formula, symmetry, case, theory, remark, result
zinc-blende InAs, F-43m, "point defect P(In), charge state +2, free-carrier scattering neglected, defect concentration 1 × 10²⁰ cm⁻³", HSE06 (partly with r2SCAN force constants) + T-matrix and Boltzmann transport, the same calculation in r2SCAN missed its lab check on dopants that give free carriers, mean inverse phonon lifetime at 0.5 THz from the defect mass difference alone 0.029 ns⁻¹; mean inverse phonon lifetime at 1 THz from the defect mass difference alone 0.58 ns⁻¹; mean inverse phonon lifetime at 1.5 THz from the defect mass difference alone 5.6 ns⁻¹; mean inverse phonon lifetime at 2 THz from the defect mass difference alone 36 ns⁻¹
low-density non-crystalline InGaZnO4 (mass density 5.53 g/cm³), -, "12 O atoms (those within 4 Å of the defect) at an O vacancy (charge 0; the missing O was bonded to 3 In and 1 Ga; nearest metals In at 2.2 Å, Ga at 2.2 Å, In at 2.4 Å, In at 2.8 Å and In at 3.0 Å)", r²SCAN, not checked against measurements; a learned potential made the glass, average defect-induced change in the initial-state O 1s binding energy of the same atoms 0.31 eV